C12H10Hg (space group P21/c) by r²SCAN+rVV10 => hole mass (along a) 0.86 m_e, hole mass (normal to the ab plane) 10 m_e, hole mass (along b) 14 m_e
C14H10CdN12S2 (space group P21/c) by r²SCAN+rVV10 => volume 11 Å³ per atom
Y4ZnAl (space group P4/mmm) by r2SCAN => plasma frequency 2.21 eV, rms Fermi velocity 3.02 ×10⁵ m/s, resistivity times mean free path 31.7 ×10⁻¹⁶ Ω m², lowest plasma frequency 1.44 eV, highest plasma frequency 2.51 eV, resistivity times mean free path along best axis 25.2 ×10⁻¹⁶ Ω m²
ScTaB3 (space group Cmcm) by r2SCAN => mean interband ε2 from 800 to 2500 nm 17
BaPd3S4 (space group Pm-3n) by r2SCAN => wavelength (dip in reflectance) 650 nm, reflectance (dip in reflectance) 38 %
LaPt3As (space group P4/nmm) by r2SCAN => permittivity at 633 nm (ε1) 1.8, permittivity at 633 nm (ε2) 18
CsSrBi (space group P4/nmm) by r²SCAN+rVV10 shifted to the HSE06 gap => calculated onset above band gap 0.38 eV, onset of direct absorption at 10 per μm 2.19 eV, direct absorption at 589 nm 5.3 per μm, efficiency of an ideal solar cell 0.5 μm thick by direct absorption 20.3 %
LaY3Ru (space group Cm) by r2SCAN => magnetisation 0.005 T, spin polarisation at Fermi level 5 %